{"formula": "As-vacancy defect near the interface of pseudomorphically strained Al0.25Ga0.75As on GaAs(001)", "case": "depth 6.4 Å in GaAs from interface 1, 4 Ga nearest neighbours", "xc": "TASK", "remark": "one site in one model; the defect moves or rebonds away from this site; not converged with the cell's size; the same calculation in HSE06 missed its lab check", "trap energy E_T − E_V for the -1/-3 transition, with respect to the GaAs valence band [eV]": 0.79}
{"formula": "reaction Cu(hfac)(vtms)* + H* → Cu(vtms)* + Hhfac* on Al/Cu-terminated θ-CuAl2(101)", "case": "Hhfac: hexafluoroacetylacetone (enol), hfac: hexafluoroacetylacetonate, vtms: vinyltrimethylsilane, SiC5H12", "xc": "r2SCAN+rVV10//rev-vdW-DF2", "remark": "the same calculation in rev-vdW-DF2 missed its lab check; only an estimate, as no saddle converged", "E_a relative to separately adsorbed reactants [eV]": 1.20}
{"formula": "anatase TiO2:Ce (I41/amd) with Ce_Ti on 6.25% of Ti sites, 1.8×10²¹ cm⁻³", "case": "neutral dopants in a periodic supercell, undoped r2SCAN lattice parameters, without SOC", "xc": "LAK on r2SCAN geometries", "remark": "not checked against measurements", "number of mobile carriers per dopant in the bands of the host": 0.00}
{"formula": "WSi2", "sg": "I4/mmm", "case": "Sb on Si's site, rich limits set by the pure elements or spontaneous vacancies, ignoring other compounds", "xc": "r2SCAN", "remark": "not checked against measurements; may not be converged with the cell's size", "heat of solution of bulk antimony at the W-rich limit [eV]": 2.29, "heat of solution of bulk antimony at the Si-rich limit [eV]": 2.76}
{"formula": "gallium substituting for hafnium near the interface of amorphous HfO2 on amorphous InGa3Zn2O8", "case": "1.5 Å from interface 2 in a-HfO2, coordinated by 6 O", "xc": "HSE06", "remark": "one site in one model", "net spin polarization N↑ − N↓ in charge state 0 [μB]": 1, "d_min of the Ga atom (bond to O, q = 0) [Å]": 1.906, "IAO-based partial atomic charge on Ga at total charge 0 [e]": 1.06, "highest Hirshfeld atomic spin density, on O, q = 0 [μB]": 0.55}
{"formula": "hydroxylated monoclinic HfO2(-111), with 2.3 terminal OH and 2.3 bridging OH per nm²", "case": "ordered monolayer of the silanetriol C8H20O3Si (O-H* + R-Si(OH)3 → O-Si(OH)2R* + H2O, R = octyl), 2.29 molecules per nm², 1 per cell", "xc": "rev-vdW-DF2", "remark": "this kind of calculation missed its lab check; the silanes aren't cross-linked; protons moved, so the layer isn't quite the equation's product; includes a rearrangement of the surface", "monolayer thickness (top atom of the uncoated surface to top atom of the molecules, excluding H) [Å]": 5.1}
{"formula": "Co solute atom in the Σ9 (221)/[1-10] symmetric tilt GB of face-centred cubic Ir", "case": "Ir-site substitution at the loosest site, GB area per solute 0.89 nm²", "xc": "r2SCAN", "remark": "this method missed its lab check", "E_seg relative to a substitutional site in bulk Ir (negative if bound) [eV]": -0.04}
{"formula": "(101)-oriented alpha-cristobalite SiO2 with 4.9 Q3 Si-OH surface sites per nm²", "case": "band of the Hf-O stretch of OH bonded to Hf (the lower in wavenumber of 2 such; one mode per cell) at the reacting site after the step O-HfCl2(OH)* + H2O → O-HfCl(OH)2* + HCl (earlier: HfCl4 binds at O-H and loses Cl as HCl, then H2O replaces the grafted group's Cl with OH, releasing HCl), slab model with a cell area of 1.6 nm²", "xc": "rev-vdW-DF2", "remark": "the product may have lower forms", "bond length averaged over the stretching bonds [Å]": 2.016}